[Zn(C2H3O2)(H2O)5]⁺ cation in water, octahedral, singlet, ligand bound by 1 carboxyl O; ligand, in any protonation state: acetate; B3LYP-D4/C-PCM with 12 explicit outer waters; mean bond length from Zn to the ligand's carboxyl O 2.133 Å; mean bond length from Zn to water 2.145 Å; number of hydrogen bonds donated to the outer waters 9; number of hydrogen bonds accepted from the outer waters 7
aqueous-phase [Zn(C3H5NO2S)(H2O)2], trigonal bipyramidal, singlet, ligand bound by 1 amine N, 1 carboxyl O and 1 thiol S; ligand, in any protonation state: L-cysteinate; B3LYP-D4/C-PCM with 12 explicit outer waters; mean bond length from Zn to the ligand's carboxyl O 2.147 Å; mean bond length from Zn to the ligand's amine N 2.171 Å; mean bond length from Zn to the ligand's thiol S 2.350 Å; mean bond length from Zn to water 2.095 Å; number of hydrogen bonds donated to the outer waters 5; number of hydrogen bonds accepted from the outer waters 7